Calculated properties

formula, functional, remark, result
"amorphous hafnium aluminum silicon oxide (Al/(Hf+Al+Si) = 0.23, Si/(Hf+Al+Si) = 0.07)", r²SCAN+rVV10, a learned potential made the glass, mass density ρm 7.772 g/cm^3; Young's modulus 137.948 GPa; average cation CN 5.785; mean bond length ⟨d⟩ 2.031 angstrom; energy of formation from the elements -3.551 eV/atom
"Co-Ni-B metallic glass (21 at.% Ni and 16 at.% B, balance Co)", DFT (r2SCAN), a learned potential made the glass, "vibrational specific heat (harmonic, T = 500 K) 0.463 kJ/(kg K); vibrational specific heat (harmonic, T = 600 K) 0.470 kJ/(kg K)"
amorphous Al55Si45 oxynitride with 29% N, r²SCAN+rVV10, a learned potential made the glass, dens. 2.91 g/cm^3
amorphous tantalum titanium oxide (Ti/(Ta+Ti) = 0.27), r²SCAN+rVV10, a learned potential made the glass; this method failed its lab check; its conductivities tend to be low, κAF at 300 K 0.762 W m-1 K-1; Dth at 300 K 0.333 mm²/s